{"compound": "NbS2", "system": "2D slab, +2% in-plane uniaxial strain perpendicular to the shortest lattice vector, other dimensions fixed", "method": "r²SCAN", "electronic density of states near the Fermi level (within about 0.2 eV) [states/eV per atom]": 0.648, "strain energy per atom [meV atom⁻¹]": 3.225, "2D uniaxial stress σ (positive in tension) [N/m]": 1.755}
{"compound": "V2NbSi", "space_group": "No. 40", "method": "HSE", "electronic density of states near the Fermi level (within about 0.2 eV) [states/eV per atom]": 0.739}
{"compound": "TlGeTe3", "space_group": "No. 11", "system": "at a pressure of 0.5 GPa", "method": "DFT-LDA", "remark": "doubtful: the cells may differ in a second way, such as a distortion that only some of them made, so their differences needn't come from the stated change", "electronic density of states near the Fermi level (within about 0.2 eV) [states/eV per atom]": 0.451}
{"compound": "Re2Lu2C3", "space_group": "No. 12", "method": "r²SCAN", "electronic density of states near the Fermi level (within about 0.2 eV) [states/eV per atom]": 0.308}